Simulation summary

SnSb2Te4 in R-3m by rVV10 → a 4.437 Å, cell length c 41.93 Å; vs experimental value: a = 4.31, c = 41.7 Å (hR7, electron diffraction)
CoIrSrSi2 in I-4m2, (100) face, 6.0 Å film by PBEsol → density of states N(E) averaged over approximately EF ± 0.2 eV 0.578 states/eV per atom